Calculated properties

| crystal | space group | system | functional | remark | result |
|---|---|---|---|---|---|
| Ca2LaGaN | P4/mmm | - | PET-MAD-S 1.6 (machine-learned potential) | - | formation energy from the elements -0.89 eV/atom |
| rhombohedral Mn2 Ru1 Ti2 | No. 166 | - | LDA | doubtful: it includes the strain energy of another functional's geometry | formation energy from the elements 0.09 eV/atom |
| tetragonal magnesium indium sulfide | No. 121 | in the unit cell of MgIn<sub>2</sub>Se<sub>4</sub> | DSH | - | theoretical direct gap E<sub>g</sub>,dir 3.245 eV |
| tetragonal At1 H2 Na3 | No. 139 | (001) in-plane biaxial strain of -2% | r2SCAN+rVV10 | - | volume 20.0 Å^3/atom |
| rhombohedral Br6 Ca1 Sr2 | No. 166 | - | SOGGA | - | CBM effective mass 0.34 m₀ |
| rhombohedral Al6 O12 W1 | No. 148 | - | PBEsol | - | frequency of the lowest Γ-point optical mode (negative values denote imaginary frequencies) 186.0 1/cm; mean high-frequency relative permittivity 4.299; isotropically averaged refractive index n(λ → ∞) 2.074; birefringence n<sub>∥</sub> − n<sub>⊥</sub> relative to the optic axis -0.039 |
| tetragonal As3 Be4 K1 | No. 123 | - | MACE-MPA-0+D3(BJ) (machine-learned potential) | - | volume 16.5 Å^3/atom |
| cubic Ag1 As1 Sr2 | No. 225 | - | r2SCAN | - | formation energy from the elements -0.83 eV/atom |
| cubic Cu1 Ga1 Rh1 Ti1 | No. 216 | (111) in-plane biaxial strain of -1.2% | PBEsol | without LO-TO splitting | highest phonon wavenumber at q = 0 (without LO–TO splitting) 250 1/cm |
| monoclinic Hf2 S2 Se3 Te3 Zr2 | No. 6 | - | vdW-DF-cx | doubtful: it includes the strain energy of another functional's geometry | energy relative to the composition-weighted average of Hf<sub>2</sub>Zr<sub>2</sub>S<sub>5</sub>Te<sub>3</sub> and Hf<sub>2</sub>Zr<sub>2</sub>Se<sub>5</sub>Te<sub>3</sub> in their Pm forms 2.642 meV per atom |
| orthorhombic Au1 I3 Rb4 | No. 65 | at 6 GPa | PBEsol | - | frequency of the lowest Γ-point optical mode (negative values denote imaginary frequencies) -33.62 1/cm; mean high-frequency relative permittivity 3.863; isotropically averaged refractive index n(λ → ∞) 1.965 |
| Cs3RbPd2Te2Se2 | P1 | - | PET-OMAD-S+D3(BJ) (machine-learned potential) | - | formation energy from the elements -0.84 eV/atom |
| tetragonal Cu1 Ir2 Ni1 | No. 119 | - | r2SCAN | - | frequency of the lowest Γ-point optical mode (negative values denote imaginary frequencies) 139.6 1/cm |
| triclinic Ba1 Ca1 Ga1 | No. 2 | - | PBEsol | - | volume 33.9 Å^3/atom |
| orthorhombic N1 O2 Ti1 Y1 | No. 24 | - | r2SCAN | - | CBM effective mass 0.82 m₀ |
| tetragonal Au1 Ru2 Sc3 | No. 123 | - | PBEsol | - | c<sub>33</sub> 223.0 GPa; c<sub>44</sub> 54.42 GPa; intraband plasma energy for polarisation parallel to the c axis 4.715 eV; orientationally averaged ρλ figure of merit 14.92 10⁻¹⁶ Ω m²; resistivity–mean free path product in the basal plane 14.39 10⁻¹⁶ Ω m²; ρλ along the c-axis 16.10 10⁻¹⁶ Ω m² |